* Nb1 S5 Se1 W2 (Cm, #8), two-dimensional (2D) nanosheet, 1 ML: MS2 (remark: doubtful) vacuum work function 5.73 eV
* tungsten molybdenum silicide W2MoSi6, (001) surface slab, film thickness ca. 10 Å, Miller indices {100} referred to the underlying tetragonal lattice: DFT (PBEsol) vacuum work function 5.07 eV
* S2 Se2 Sn1 Ta1 (Pm, #6): PBE+D3(BJ) N(E) within ~0.4 eV of EF 0.331 states/eV per atom
* Al2 As1 P1 (P3m1, #156), C incorporated on the P sublattice (C_P) (site 3 of 3), 1/12 substitution: r2SCAN meta-GGA unit cell dimension a 3.910 Å, lattice parameter c 19.24 Å, average of the 4 shortest interatomic distances from the doping site 2.034 Å, relative variation of the volume per atom -2.112 %
* Ag-Al compound AgAl4 (C2/m, #12), (100)-oriented surface, 4.1-Å-thick slab: PET-MAD-S 1.6 (machine-learned potential) surface energy per unit area 1.02 J m⁻²
* elemental silver, (111)-oriented surface, 21.1-Å-thick slab: SCC-DFTB (tight binding) N(E) within ~0.2 eV of EF 0.334 states/eV per atom
* wurtzite boron nitride, (10-10)-oriented surface, 11.1-Å-thick slab: DFT (PBEsol) ionization potential (IP) 6.47 eV
* ZrNbC2 (R-3m), neutral Nb vacancy, 28-atom cell: r2SCAN meta-GGA average outward displacement of the defect's nearest neighbors 0.116 Å, largest displacement magnitude among host-lattice atoms 0.127 Å
* HfPtSi (Pnma), (010) surface, 7.8 Å film: r2SCAN meta-GGA vacuum work function 4.61 eV
* hafnium titanate (P21212, #18): PET-OMat-S (machine-learned potential) atomic volume 11.5 Å3/atom
* Mo4 S1 Se4 Te3 (P3m1, #156), neutral Se-on-S antisite (Se_S), 48 atoms per supercell: r²SCAN+D3(BJ) average outward displacement of the defect's nearest neighbors 0.039 Å, largest displacement magnitude among host-lattice atoms 0.040 Å
* TlSe-type thallium indium diselenide, (101)-oriented surface, 7.8-Å-thick slab: DFT (PBEsol) electron affinity (EA) 3.66 eV
* As1 Br1 Cd2 (R3m, #160), two-dimensional (2D) nanosheet, thickness of 2 layers: PBE+D3(BJ) cleavage energy Ecl 0.30 J m⁻²
* La5YO9 (P3m1), neutral La vacancy (site 5 of 5), 45-atom cell: DFT (PBE) calculated maximum gap around the Fermi energy 3.906 eV, calculated E_LUMO − E_HOMO 0.000 eV
* VNbO4 (P-421m), (100) surface, 7.1 Å film: DFT (PBE) vacuum work function 5.38 eV
* magnesium copper oxide MgCuO2 (I41/amd, #141), (001)-oriented surface, 4.5-Å-thick slab: DFT (PBE) calculated band gap 0.00 eV